DFT results

1. beta-InSe [P63/mmc], -0.8% biaxial strain in the (0001) plane: PBE+D3(BJ) mean atomic volume 29 Å^3/atom